{"formula": "Se at the Cu(111)/TiN(111) coincidence interface with N-terminated TiN", "case": "one solute atom per 0.66 nm², with TiN strained -2.4% and -2.4% to fit a 4:3 surface-cell match at 30° rotation", "xc": "RPBE", "remark": "not checked against measurements; an idealized interface, with no sites tried inside the TiN", "solute binding energy at the most stable site relative to a substitutional site in bulk Cu, negative if bound [eV]": 0.12}
{"formula": "F at the coincidence interface of Cu(111) with two sheets of graphene", "case": "one solute atom per 0.66 nm², matched at 12:13 surface cells, rotated by 16.1°, graphene strained by -1.5% and -1.5%", "xc": "rev-vdW-DF2", "remark": "not checked against measurements; an idealized interface, with no sites tried inside the graphene", "solute binding energy at the most stable site relative to a substitutional site in bulk Cu, negative if bound [eV]": -1.83}
{"formula": "Mg solute at the Σ13 (431)/[-111] symmetrical tilt grain boundary of fcc Cu", "case": "A = 0.98 nm² per solute", "xc": "RPBE", "remark": "the same calculation in r2SCAN missed its lab check", "solute binding energy at the most stable site relative to a substitutional site in bulk Cu, negative if bound [eV]": -0.64}
{"formula": "Zn at the coincidence-site interface formed by Cu(111) and wurtzite-type AlN(0001) with Al termination", "case": "one solute atom per 0.72 nm², with AlN strained -2.2% and -2.2% to fit a 13:9 surface-cell match at 13.9° rotation", "xc": "r²SCAN", "remark": "not checked against measurements; an idealized interface, with no sites tried inside the AlN", "solute binding energy at the most stable site relative to a substitutional site in bulk Cu, negative if bound [eV]": -0.01}
{"formula": "Ir at the coincidence interface of Cu(111) with β-Si3N4(0001)", "case": "substituting on the most open Cu site, one solute atom per 0.50 nm², matched at 9:1 surface cells, rotated by 0°, Si3N4 strained by -0.3% and -0.3%", "xc": "r²SCAN", "remark": "not checked against measurements; an idealized interface, with no sites tried inside the Si3N4", "segregation energy relative to a substitutional site in bulk Cu (negative = favorable segregation) [eV]": 0.35}
{"formula": "Co at the coherently matched interface of an h-BN bilayer with Cu(111)", "case": "solute occupying the most compressed Cu site, one per 0.66 nm², surface cells matched 1:1, rotated by 0°, BN strained 0.7% and 0.7%", "xc": "r2SCAN+rVV10", "remark": "not checked against measurements; an idealized interface, with no sites tried inside the BN", "segregation energy relative to a substitutional site in bulk Cu (negative = favorable segregation) [eV]": 0.01}
{"formula": "Ir at the coincidence interface of Cu(111) with Ru(0001)", "case": "substituting on the most compressed Cu site, one solute atom per 0.72 nm², matched at 13:12 surface cells, rotated by 16.1°, Ru strained by -2.7% and -2.7%", "xc": "r²SCAN", "remark": "not checked against measurements; an idealized interface, with no sites tried inside the Ru", "segregation energy relative to a substitutional site in bulk Cu (negative = favorable segregation) [eV]": 0.13}
{"formula": "Ta at the coincidence interface of Cu(111) with C-terminated 3C-SiC(-1-1-1)", "case": "substituting on the most compressed Cu site, one solute atom per 0.72 nm², matched at 13:9 surface cells, rotated by 13.9°, SiC strained by -1.4% and -1.4%", "xc": "r²SCAN", "remark": "not checked against measurements; an idealized interface, with no sites tried inside the SiC", "segregation energy relative to a substitutional site in bulk Cu (negative = favorable segregation) [eV]": -0.52}
{"formula": "tungsten at the coincidence-lattice interface of copper (111) with the tantalum-terminated (0001) face of WC-type TaN", "case": "solute on an Cu site, 1.1 Å from the interface, 0.66 nm²/solute, 4:3 matched surface cells, rotated 30°, TaN strained by -0.6%/-0.6%", "xc": "r²SCAN", "remark": "not checked against measurements; an idealized interface, with no sites tried inside the TaN", "segregation energy relative to a substitutional site in bulk Cu (negative = favorable segregation) [eV]": -0.71}
{"formula": "Na at the coincidence interface of Cu(111) with bcc Ta(110)", "case": "substitution at the most compressed Cu site, one solute atom every 0.78 nm², surface cells coinciding 14:10, rotation angle 10.2°, Ta strained 3.1%/-2.7%", "xc": "r²SCAN", "remark": "not checked against measurements; an idealized interface, with no sites tried inside the Ta", "segregation energy relative to a substitutional site in bulk Cu (negative = favorable segregation) [eV]": 0.10}